At the HSE12 level, a thin (100)-oriented layer of YCo₂BGe (~7 Å thick, indexed on the ordered crystal's axes) shows a work function of 3.8 eV.

At the rev-vdW-DF2 level, the (110) surface plane of CaZn [Pm3̄m] (film thickness 20.4 Å) shows a work function of 3.2 eV.

At the r2SCAN+SOC level, the (100) surface of LaBi3 [I4/mmm] (9.4 Å film) shows a work function of 3.6 eV.

At the PBEsol level, the (010) surface plane of Sr₂Ir₂CuSi₃ [Amm2] (film thickness 6.3 Å) shows a work function of 3.7 eV.

At the r2SCAN+rVV10+SOC level, the (100) surface plane of TaNbIn [I4mm] (film thickness 3.5 Å) shows a work function of 3.6 eV.

According to PBEsol, the (010) surface plane of Sc₂IrCoGa₄ [Amm2] (film thickness 10.2 Å) has a work function of 4.4 eV.

At the r²SCAN level, the (0001) surface of TiMo4 [R-3m] (9.1 Å film) shows a work function of 3.9 eV.

At the r²SCAN level, the (100) surface plane of Y₂Ni₂Ga [Immm] (film thickness 6.2 Å) shows a work function of 3.4 eV.

At the HSE06 level, the (100) surface plane of LaPtGe₃ [P2/m] (film thickness 4.2 Å) shows a work function of 3.7 eV.

According to HSE06, the (100) surface plane of Mg₂YIn₃ [Cmmm] (film thickness 9.0 Å) has a work function of 3.9 eV.

At the PBEsol level, the (110) surface of ScZrRh2 [Fm-3m] (6.8 Å film) shows a work function of 4.1 eV.

According to rMGGAC, the (001) surface of WCrB [Pnma] (10.6 Å film) has a work function of 4.4 eV.

At the PBEsol level, the (101) surface plane of Ho₂SbO₂ [I4/mmm] (film thickness 3.6 Å) shows a work function of 3.9 eV.

At the PBEsol level, the (11-20) surface of CoAg3Al3 [R3m] (7.1 Å film) shows a work function of 4.3 eV.

At the r2SCAN+SOC level, the (100) surface plane of YRh₃P [I4mm] (film thickness 3.9 Å) shows a work function of 4.1 eV.

According to rVV10, a 2D form of ZrTe₂ [R3̄m] (1-layer-thick film) (remark: doubtful) has a work function of 5.0 eV.

According to r2SCAN+SOC, the (010) surface plane of Sc₃Ta₂NbC₆ [C2/m] (film thickness 14.3 Å) has a work function of 3.8 eV.

At the LDA level, the (001) surface of Ru3Rh2CoAl6 [Immm] (18.8 Å film) shows a work function of 5.0 eV.

At the r²SCAN level, the (100) surface plane of CaCuAl [Pnma] (film thickness 3.5 Å) shows a work function of 3.1 eV.

According to LDA, the (110) surface plane of SrCaAg [C2/m] (film thickness 4.0 Å) has a work function of 1.7 eV.

According to PBEsol, the (110) surface plane of Ti₂FeCoSb₂ [I4̄2d] (film thickness 4.1 Å) has a work function of 4.1 eV.

According to r²SCAN, the (010) surface plane of Ba₆O₅F [C2/m] (film thickness 17.4 Å) has a work function of 2.4 eV.

At the LDA level, the (100) surface plane of YMoO₃ [Pnma] (film thickness 11.8 Å) (remark: not the ground state; doubtful) shows a work function of 3.5 eV.

According to HISS, the (001) surface plane of Au₅In₂ [C2/c] (film thickness 3.8 Å) has a work function of 3.9 eV.